the (01-12) rhombohedral ordered Hg0.8Zn0.2Te surface (space group R3m) (half a plane of Hg termination above Te, Hg, Te, Hg, Te, Hg and Te) was studied in r2SCAN+rVV10, where its E_vac − E_F equals 5.32 eV.
the (10-10) hexagonal NbCrGe surface (space group P-62m) (Nb termination above Ge) was studied in DFT (r2SCAN), where its E_vac − E_F equals 4.10 eV.
Within DFT (r2SCAN), the (001) tetragonal TaSiAs surface (space group P4/nmm) (As termination above Ta) is found to have an E_vac − E_F of 5.21 eV.
Within DFT (r2SCAN), the (001) orthorhombic Ba2IrCuAl4 surface (space group Amm2) (half a plane of Ba termination above 2 Al and Cu) is found to have an E_vac − E_F of 2.05 eV.
Within DFT (r2SCAN), the (001) orthorhombic TiNi2Cu surface (space group Pmmn) (2 Ni termination above Cu) is found to have an E_vac − E_F of 4.74 eV.
The (001) surface of YPt3B (space group P4mm) (ending in Pt over Y) was studied in DFT (r2SCAN), where its E_vac − E_F equals 3.88 eV.
Within DFT (r2SCAN), the (10-11) rhombohedral Co4GaGe3 surface (space group R3) (Co termination above Ga) is found to have an E_vac − E_F of 4.44 eV.
Within DFT (r2SCAN), the (001) tetragonal NdMn2Si2 surface (space group I4/mmm) (Nd termination above Si) is found to have an E_vac − E_F of 2.54 eV.